Simulation summary

In experiments on CaF2 (Fm-3m), the Debye temperature is 470 K (calorimetric, fit at T near theta/2). In experiments on CaF2 (fluorite, Fm-3m), the transverse speed of sound is 3.62 km/s (isotropic polycrystalline average). CaF2 [Pnnm] was studied in DFT (PBEsol), where its transverse speed of sound in a polycrystal equals 2.934 km/s and its elastic Debye temperature equals 392.1 K.

Au10ZnAg [C2/m] was studied in PET-MAD-S 1.6 (machine-learned potential), where its transverse speed of sound in a polycrystal equals 1.069 km/s and its elastic Debye temperature equals 139.2 K.

Within MACE-MPA-0 (machine-learned potential), MnZn2CoSe4 [P-42m] (remark: doubtful: it relaxed to a cell whose proportions differ from the given one's by over 8%) is found to have a transverse speed of sound in a polycrystal of 1.774 km/s and an elastic Debye temperature of 205.2 K.

Within SevenNet-l3i5 (machine-learned potential), MnCo2InGa2 [I4/mmm] is found to have a transverse speed of sound in a polycrystal of 2.107 km/s and an elastic Debye temperature of 292.2 K.

Within DFT (PBEsol), Ag4C2SO5 [Pm] is found to have a transverse speed of sound in a polycrystal of 1.321 km/s and an elastic Debye temperature of 186.0 K.

PbCoF6 [R-3] was studied in r2SCAN meta-GGA, where its transverse speed of sound in a polycrystal equals 2.036 km/s and its elastic Debye temperature equals 277.0 K.

BiSbSiO5 [Cm] was studied in MACE-MPA-0+D3(BJ) (machine-learned potential), where its transverse speed of sound in a polycrystal equals 2.537 km/s and its elastic Debye temperature equals 347.4 K.

CaPb3F8 [Pm-3m] was studied in DFT (PBEsol), where its transverse speed of sound in a polycrystal equals 1.977 km/s and its elastic Debye temperature equals 261.9 K.

Within HSE06 hybrid DFT, ZnCuTiGe [Pmmm] is found to have a transverse speed of sound in a polycrystal of 3.162 km/s and an elastic Debye temperature of 431.0 K.

Be4SeO3 [P-43m] was studied in DFT-LDA, where its transverse speed of sound in a polycrystal equals 5.323 km/s and its elastic Debye temperature equals 847.3 K.

Ag3CuSc4 [Im-3m] was studied in PET-OMAD-S (machine-learned potential), where its transverse speed of sound in a polycrystal equals 2.320 km/s and its elastic Debye temperature equals 291.8 K.

Within r2SCAN meta-GGA, Al4PtPd [P4/mmm] is found to have a transverse speed of sound in a polycrystal of 2.348 km/s and an elastic Debye temperature of 306.1 K.